Calculations on Ni2Cu4SnBi7 (Pm, monoclinic) with MACE-MPA-0 (machine-learned potential) yield a lowest ω_opt(Γ) (< 0 if imaginary) of 32.66 1/cm.
With optB88-vdW, we obtain for CsKPH5 (Cm, monoclinic) (remark: doubtful) a directionally averaged hole effective mass (harmonic mean) of 2.036 m0.
Calculations on SrZnBiH (P3m1) with PET-OMat-S (machine-learned potential) yield a single-crystal elastic constant C44 of 24.04 GPa, a VRH Poisson's ratio of 0.246, an aggregate compressional wave velocity V_P of 3.272 km/s, a transverse sound velocity v_t of the polycrystalline aggregate of 1.899 km/s and a Θ_D (elastic) of 220.4 K.
Calculations on Hf2PtS6 (P-3m1) with DD-RSH-CAM yield a calculated direct band gap of 2.166 eV.